Calculated properties

According to r2SCAN+rVV10, Sc4AsTe3 [Cmmm, No. 65] has a cell volume per atom of 24 A^3/atom.